1. HSbS2 in C2/m: PET-OMat-S+D3(BJ) (machine-learned potential) volume per atom 20.3 A^3/atom
2. PdNiK4S4 in C2/m, No. 12, under biaxial strain of -2.4% in the (001) plane: DFT-PBEsol volume per atom 22.1 A^3/atom
3. Zn2HgMgTe4 in Aem2, No. 39: PET-OMAD-S+D3(BJ) (machine-learned potential) ΔE_f -0.34 eV atom⁻¹
4. Mo5Ta3 in R32, No. 155: LAK (remark: doubtful: it includes the strain energy of another functional's geometry) ΔE_f 0.01 eV atom⁻¹
5. CuIF6 in R-3, No. 148: PET-MAD-S 1.6 (machine-learned potential) volume per atom 17.2 A^3/atom
6. 2H-CuScO2 in P63/mmc, No. 194, shear strain of +3% between the [11-20] and [1-100] directions: MACE-MPA-0 (machine-learned potential) energy relative to the unstrained structure 2.536 meV/atom, τ 2.066 GPa
7. PtTaF6 in C2/m: vdW-DF3-opt2 (remark: doubtful: it includes the strain energy of another functional's geometry) ΔE_f -2.30 eV atom⁻¹
8. PbRhIrSc3 in I4/mmm, No. 139, ordered I4/mmm structure with 100% unlike-atom pairs: vdW-DF-cx DOS within ~0.4 eV of E_F 0.580 states/eV per atom